Simulation summary

Sc2N in R-3m, rhombohedral by rVV10 → formation energy -1.34 eV per atom
ScNb3Zr2 in P-62m, hexagonal by r²SCAN → formation energy 0.23 eV per atom
BaFe2C2 in I4/mmm, tetragonal by PET-OMat-S (machine-learned potential) → formation energy -0.06 eV per atom
ZrNbS3Te in P3m1, trigonal by LDA → formation energy -1.17 eV per atom
La2Si in Cmcm, orthorhombic by HSE (remark: doubtful: it includes the strain energy of another functional's geometry) → formation energy -0.57 eV per atom
PbO2 in C2/m, monoclinic by SevenNet-l3i5 (machine-learned potential) → formation energy -0.79 eV per atom [expt.: PbO2 (tetragonal, P42/mnm): formation enthalpy -277.4 kJ/mol, or -0.9584 eV/atom (298 K)]
Y2CoRh2Ge in C2/m, monoclinic by GGA-PBEsol → formation energy -0.73 eV per atom
CdHg2Zn2S5 in I-4m2, tetragonal by MACE-MPA-0 (machine-learned potential) → formation energy -0.49 eV per atom
MnSi2 in P4/mmm, tetragonal by PET-OMat-S (machine-learned potential) → formation energy -0.34 eV per atom
BaAsBS4 in C2/m by WC (remark: doubtful: it includes the strain energy of another functional's geometry) → formation energy -0.94 eV per atom
Rb2Sb2STe2Se in P1 by MS-B86bl → formation energy -0.61 eV per atom
Ca2ZnAl3 in R-3m, rhombohedral by LDA → formation energy -0.37 eV per atom
Ca4Sn2Te3Se3 in C2/m by r²SCAN → formation energy -1.47 eV per atom
B2 TiAl by r²SCAN → formation energy -0.31 eV per atom [expt.: TiAl (P4/mmm): formation enthalpy -17.4 kcal/mol (298 K)]
InGaAlBP4 in I-4 by LDA (remark: doubtful: it includes the strain energy of another functional's geometry) → formation energy -0.28 eV per atom
KYTe2 in R3m, rhombohedral by optB88-vdW (remark: doubtful: it includes the strain energy of another functional's geometry) → formation energy -1.48 eV per atom